* Al<sub>4</sub>InP<sub>4</sub>Sb (space group R3m, no. 160), +1% biaxial strain in the (0001) plane: r2SCAN computed band gap 0.67 eV
* Co<sub>5</sub>Si<sub>3</sub>U (space group P4/mmm, no. 123), +1.5% biaxial strain in the (001) plane: MACE-MPA-0 (machine-learned potential) volume 12.9 Å³/atom
* Al<sub>3</sub>Cu<sub>2</sub>Ni (space group P4/mmm, no. 123): PET-OMat-S (machine-learned potential) volume 12.8 Å³/atom
* CsZnIrCl6 (space group P312): PBEsol lowest optical phonon at the zone centre (negative if imaginary) 41.25 cm⁻¹, mean electronic relative permittivity 3.286, long-wavelength refractive index (mean over directions) 1.813, birefringence (extraordinary less ordinary index) -0.217
* FePt<sub>9</sub>Ti<sub>2</sub> (space group P4/mmm, no. 123): LDA (remark: not the ground state; doubtful: it includes the strain energy of another functional's geometry) formation energy -0.65 eV/atom
* Al<sub>6</sub>AsP<sub>5</sub> (space group Cm, no. 8), +1% uniaxial strain along [001]: r2SCAN lattice constant a 6.748 Å, lattice constant b 11.64 Å, lattice constant c 6.809 Å, density 2.586 g/cm³, mean distance to the nearest neighbour 2.378 Å, shortest distance from As to its first shell of neighbours 2.435 Å
* IrW<sub>3</sub> (space group Pm-3n, no. 223): PBEsol formation energy -0.03 eV/atom
* CuNdNi<sub>4</sub> (space group Cmmm, no. 65): vdW-DF2 computed band gap 0.00 eV
* BaMoSe<sub>3</sub> (space group P6<sub>3</sub>/mmc, no. 194), at 2 GPa: r2SCAN magnetic moment 0.29 μB/atom
* C<sub>6</sub>H<sub>18</sub>N<sub>8</sub>O<sub>6</sub>S<sub>2</sub> (space group P-1, no. 2), -2.4% biaxial strain in the (001) plane: HSE06+D3 computed smallest direct gap 4.283 eV, energy relative to the unstrained cell 1.731 meV/atom, mean in-plane stress, positive in tension -0.998 GPa
* W2Sn3S2Se8 (space group P3m1): HSE06 density of states within about 0.4 eV of the Fermi level 0.154 states/eV per atom
* NbO<sub>8</sub>ScTaY (space group P2, no. 3): r2SCAN volume 12.2 Å³/atom
* ClCoSe (space group C2/m, no. 12): MS-B86bl (remark: doubtful: it includes the strain energy of another functional's geometry) formation energy -0.47 eV/atom
* SrNiSe3 (space group P63mc): LDA (remark: doubtful: it includes the strain energy of another functional's geometry) formation energy -0.79 eV/atom
* Sc<sub>2</sub>SiTe<sub>5</sub>Y<sub>3</sub> (space group C2/m, no. 12), -1.6% biaxial strain in the (010) plane: r²SCAN+D3(BJ) volume 28.3 Å³/atom
* Fe3Ge5Se2Te6 (space group Cm): PBEsol mean distance from the Fe site to its 6 nearest neighbours 2.605 Å
* BiIn<sub>4</sub> (space group P-3m1, no. 164), +2.4% shear strain between [0001] and [11-20]: PBEsol reflectance at 589 nm 86.64 %, refractive index at 589 nm 1.533, extinction coefficient at 589 nm 6.284, refractive index at 193 nm 0.151, extinction coefficient at 193 nm 1.893
* IrLa<sub>4</sub>PdSn<sub>8</sub> (space group Cm, no. 8): PET-OMat-S (machine-learned potential) bulk modulus 61 GPa
* rhombohedral arsenic, +3% uniaxial strain along [11-20]: r²SCAN+rVV10 energy relative to the unstrained cell 5.417 meV/atom, uniaxial stress, positive in tension 2.860 GPa
* GaHf<sub>2</sub>N (space group R-3m, no. 166): HSE06 computed band gap 0.00 eV
* BeHg<sub>3</sub>SeTe<sub>3</sub> (space group Amm2, no. 38), at 3 GPa: PET-OMat-S (machine-learned potential) volume 29.4 Å³/atom
* BHfRh<sub>3</sub> (space group Pm-3m, no. 221): RPA@r²SCAN formation energy -0.77 eV/atom
* AlAuO<sub>4</sub>Si (space group I-4, no. 82): rMGGAC computed band gap 1.43 eV
* silicon carbide (SiC) (space group P3m1, no. 156), -2% biaxial strain in the (11-20) plane: MGGAC hole mass (harmonic mean over directions) 0.568 m_e [measured: unstrained SiC (phase not stated): hole mass 1 m_e (mean value)]